DFT results

Calculations on ordered PbBr0.5Cl1.5 [R3m] with r²SCAN yield a volumetric mass density of 5.54 g/cm^3.

In experiments on BAsO4 (I-4), the density is 3.64 g/cm³ (tetragonal, 298 K). Calculations on cristobalite-type boron arsenate with r²SCAN+rVV10 yield a volumetric mass density of 3.71 g/cm^3, an energy above the convex hull of competing phases of -52 meV per atom and an atomisation energy per atom of 5.32 eV per atom.

Calculations on TeCl3F3 [R3m] with r²SCAN+D4 yield a volumetric mass density of 2.80 g/cm^3.

With r²SCAN, we obtain for Cs2CaSiO4 [Pmn2_1] a volumetric mass density of 4.14 g/cm^3 and an atomisation energy per atom of 5.11 eV per atom.

Calculations on BaBiPo8 [R-3m] with r²SCAN+rVV10 yield a volumetric mass density of 8.73 g/cm^3, an energy above the convex hull of competing phases of 125 meV per atom, an atomisation energy per atom of 2.74 eV per atom and a total DOS at the Fermi energy of 0.34 per eV per atom.

Calculations on KNi2S3 [R-3m] with r²SCAN yield a volumetric mass density of 3.00 g/cm^3, an energy above the convex hull of competing phases of 46 meV per atom and an atomisation energy per atom of 3.88 eV per atom.

Calculations on ZrPtGa [F-43m] with r²SCAN yield a volumetric mass density of 9.88 g/cm^3, an energy above the convex hull of competing phases of 146 meV per atom, an atomisation energy per atom of 5.67 eV per atom and a total DOS at the Fermi energy of 1.11 per eV per atom.

With r²SCAN, we obtain for Pa2SnH4 [I4/mcm] a volumetric mass density of 10.74 g/cm^3, an energy above the convex hull of competing phases of -41 meV per atom, an atomisation energy per atom of 4.05 eV per atom and a total DOS at the Fermi energy of 0.67 per eV per atom.

Calculations on Zr2SiSb3 [P-4m2] with r²SCAN+rVV10 yield a volumetric mass density of 7.26 g/cm^3, an energy above the convex hull of competing phases of 4 meV per atom, an atomisation energy per atom of 4.86 eV per atom and a total DOS at the Fermi energy of 0.26 per eV per atom.

With r²SCAN, we obtain for K2Hf2P3F [R-3m] a volumetric mass density of 5.35 g/cm^3, an atomisation energy per atom of 4.76 eV per atom and a total DOS at the Fermi energy of 0.09 per eV per atom.

With r²SCAN, we obtain for Ir2ZrSi [P6_3/mmc] a volumetric mass density of 12.97 g/cm^3, an atomisation energy per atom of 7.07 eV per atom and a total DOS at the Fermi energy of 0.58 per eV per atom.

In experiments on SrHgGeSe4 (Ama2), the density is 5.814 g/cm³ (orthorhombic, 153 K, calculated from the unit cell). With r²SCAN+rVV10, we obtain for SrHgGeSe4 [Ama2] a volumetric mass density of 5.78 g/cm^3, an energy above the convex hull of competing phases of -13 meV per atom and an atomisation energy per atom of 3.42 eV per atom.